Simulation summary

According to ωB97X-D3(BJ), the gas-phase protolysis transition state [Rh(CH₂CHCH₂)(CO)₂···CH₃C(O)OH]‡ leading to Rh(CH₃C(O)O)(CO)₂ + CH₃CHCH₂ (singlet path) has a Rh-C distance (breaking bond) of 2.17 Å, a Rh-C Mayer bond order (breaking bond) of 0.84, a H-O distance (breaking bond) of 1.21 Å, a H-O Mayer bond order (breaking bond) of 0.46, a Rh-O distance (forming bond) of 2.11 Å and a Rh-O Mayer bond order (forming bond) of 0.36. At the LAK on r²SCAN geometries level, InP (F-43m) with Hf on 3.12% of the In sites (6.1×10²⁰ cm⁻³) (periodic array of neutral dopants, at the undoped r2SCAN+rVV10 lattice, no spin-orbit coupling) (remark: the same calculation in HSE06 missed its lab check; dopant states pin the Fermi level, so the carrier count is an estimate) shows a calculated change in the band gap on doping (between the host-like band edges) of 0.137 eV. According to r²SCAN+rVV10, one Ar atom in GeO₂ with an amorphous structure (at one cell's bottleneck, in a ring of 7 Ge and 7 O atoms, centred 2.36 Å from the nearest atom of the undisturbed glass, closest contact Ar to O 2.77 Å) (remark: a learned potential made the glass) has a length of the hop over the barrier of 6.0 Å, a largest net move of an atom of the glass in the hop over the barrier of 0.1 Å, a barrier of that single hop from its shallower side (at coarser settings) of 0.70 eV and a barrier of that single hop from its deeper side (at coarser settings) of 0.78 eV. According to r²SCAN+rVV10, a single Mg adatom at a square-microfacet (A-type) step on the Au(111) surface (remark: this method missed its lab check on metal adatoms; the adatom is metastable, as it's lower once it enters or rearranges the surface) has an adsorption energy at the step's foot, from the free atom (negative if bound) of -3.107 eV. According to LAK on r²SCAN geometries, an O atom (bonded to 4 Ga; 2.84 Å from the defect) at an O vacancy with one H 3.5 Å away (charge -1; as H on metal; the missing O was bonded to 2 Ga and 1 Zn; the metals nearest to the vacant site are Ga at 1.3 Å, Ga at 1.8 Å, Zn at 2.1 Å, Ga at 3.2 Å and Ga at 3.5 Å) in gallium zinc oxide (amorphous, 2 Ga per 1 Zn) (remark: such values missed their lab check; a learned potential made the glass; metals trap two of the electrons) has a quadrupole coupling C_Q of ¹⁷O of 3.33 MHz. At the DD-PBE0 on HSE06 geometries level, Ca on Hf's site next to S on O's site in monoclinic HfO2 (space group P21/c) (charge -1, spin 1/2, on the O site with 3 Hf at a mean 2.08 Å, about C1 symmetry, nucleus: Ca with 6 O at 2.19 to 2.40 Å and 1 S at 2.90 Å, part of the defect, 2.9 Å from the atom with the most spin) (remark: this charge is never the stable one) shows a quadrupole coupling eQVzz/h of ⁴³Ca of -3.46 MHz and a net spin on the atom (in its Voronoi cell) of 0.018 electrons. At the r²SCAN level, an interstitial Fe solute atom in organically modified silicate glass (SiCOH) with two methyl groups to every three Si (charge +1, mean over cells' lowest sites) (remark: the glass is a bond-switching model) shows a Bader charge of Fe of 0.84 e and a net spin moment of 3 μB. According to HSE06 on r²SCAN geometries, an O atom (bonded to 1 In and 3 Ga at 1.84 to 2.61 Å) in amorphous In-Ga-Zn oxide (In:Ga:Zn = 1:4:1) (defect-free, quenched sample 6) (remark: such values missed their lab check; a learned potential made the glass) has a quadrupole coupling C_Q of ¹⁷O of 3.34 MHz.